DFT (r2SCAN) run on cubic Laves phase ScIr₂, (100) slab, terminated by half a layer of Sc over 2 Ir finished: E_vac − EF = 4.28 eV